Calculated properties

Q: What does DFT-r2SCAN give for Pt2CuSn (space group Pmmn)?
A: The Pt 5d PDOS at E$_{F}$ (states/eV/Pt atom) is 0.22, the Cu 3d PDOS at E$_{F}$ (states/eV/Cu atom) is 0.12, the Sn 5s PDOS at E$_{F}$ (states/eV/Sn atom) is 0.075 and the Sn 5p PDOS at E$_{F}$ (states/eV/Sn atom) is 0.29.

Task: estimate the DFT-r2SCAN result for K$_{2}$Li$_{2}$PuO$_{4}$ (space group C2/m).
Answer: E above hull 17 meV/atom, cohesion energy 4.51 eV per atom, ρ$_{calc}$ 5.21 g/cc and ΔH$_{f}$ (incl. SOC) -2.364 eV per atom